Computed values

We ran r²SCAN on Na2Li2SnO4 (C2/m) (+1.5% uniaxial strain along [100]) and found that its energy relative to the unstrained structure is 0.929 meV/atom and its applied uniaxial stress (σ > 0 for tension) is 1.692 GPa.
We ran optB88-vdW on In4NSbPAs (Cm) (+1.5% uniaxial strain along [010]) and found that its energy relative to the unstrained structure is 0.593 meV/atom and its applied uniaxial stress (σ > 0 for tension) is 0.615 GPa.
When ordered Mg0.5Zn0.5O (Pmn21) (-0.8% biaxial strain in the (001) plane) is calculated with r²SCAN, the energy relative to the unstrained structure is 0.960 meV/atom and the mean in-plane stress (negative in compression) is -1.091 GPa.
When Mg2C3 (C2/m) (+3.6% uniaxial strain along [001], other dimensions held) is calculated with r²SCAN, the energy relative to the unstrained structure is 7.289 meV/atom and the applied uniaxial stress (σ > 0 for tension) is 5.850 GPa.
When PtHf2Se3Te3 (Cm) (-1% uniaxial strain along [010]) is calculated with rVV10, the energy relative to the unstrained structure is 0.745 meV/atom and the applied uniaxial stress (σ > 0 for tension) is -0.879 GPa.
When SnHgSe (Cmme) (+2% biaxial strain in the (001) plane, other dimensions held) is calculated with DFT-LDA (remark: doubtful), the energy relative to the unstrained structure is 8.396 meV/atom.
We ran DFT-LDA on TiSi2-type Al2Ru (-3% biaxial strain in the (001) plane) and found that its energy relative to the unstrained structure is 32.66 meV/atom and its mean in-plane stress (negative in compression) is -13.92 GPa.
When K2SrSnS4 (I-42m) (-4.5% biaxial strain in the (001) plane) is calculated with SevenNet-0+D3(BJ) (machine-learned potential), the energy relative to the unstrained structure is 17.74 meV/atom and the mean in-plane stress (negative in compression) is -2.656 GPa.